Computed values

ordered Hf$_{0.5}$Ti$_{0.5}$WO$_{4}$ [No. 65], +0.5% axial strain in the [001] direction
functional: DFT (PBE)
density of states within about 0.4 eV of the Fermi energy: 0.421 states/eV per atom
strain energy: 0.304 meV/atom
uniaxial stress σ (positive in tension): 1.635 GPa

Hf4S3SeTe4 [P3m1]
functional: rev-vdW-DF2
density of states within about 0.4 eV of the Fermi energy: 0.211 states/eV per atom

ordered Hf$_{0.5}$Ti$_{0.5}$N [No. 12]
functional: revPBE
density of states within about 0.4 eV of the Fermi energy: 0.404 states/eV per atom

WRuIr2O8 [Cmmm], +1% biaxial strain in the (010) plane
functional: DFT (PBE)
density of states within about 0.4 eV of the Fermi energy: 0.427 states/eV per atom
average of the two in-plane principal stresses (tension taken as positive): 5.941 GPa

Ge$_{4}$Si$_{5}$C$_{5}$ [No. 8]
functional: DFT (PBEsol)
density of states within about 0.4 eV of the Fermi energy: 0.109 states/eV per atom

BeVMn [Ama2], +1% biaxial strain in the (001) plane
functional: AM05
density of states within about 0.4 eV of the Fermi energy: 0.840 states/eV per atom

Fe$_{2}$OF$_{3}$ [No. 63], (001) in-plane biaxial strain of +1%, no out-of-plane cell relaxation
functional: LDA+U
remark: not the ground state; doubtful
density of states within about 0.4 eV of the Fermi energy: 0.325 states/eV per atom
near-E$_{F}$ spin polarization: -100 %

WNb$_{2}$SnS$_{8}$ [No. 12]
functional: DFT (PBE)
density of states within about 0.4 eV of the Fermi energy: 0.385 states/eV per atom

copper(II) selenide [No. 63], +0.75% axial strain in the [001] direction
functional: DFT (PBE)
density of states within about 0.4 eV of the Fermi energy: 0.379 states/eV per atom
strain energy: 0.309 meV/atom
uniaxial stress σ (positive in tension): 0.743 GPa

ε-AuSn$_{2}$, under biaxial strain of +0.75% in the (001) plane
functional: SCAN
density of states within about 0.4 eV of the Fermi energy: 0.353 states/eV per atom

lautite (CuAsS), (001) in-plane biaxial strain of +2%, no out-of-plane cell relaxation
functional: r2SCAN meta-GGA
density of states within about 0.4 eV of the Fermi energy: 0.080 states/eV per atom
strain energy: 7.234 meV/atom
average of the two in-plane principal stresses (tension taken as positive): 3.057 GPa

ordered VS$_{1.75}$Se$_{0.25}$ [No. 160], with the lattice vectors of Hf$_{4}$S$_{7}$Se
functional: DFT (PBE)
density of states within about 0.4 eV of the Fermi energy: 0.679 states/eV per atom
near-E$_{F}$ spin polarization: 75.24 %
maximum atom-resolved spin moment: 1.198 μ_B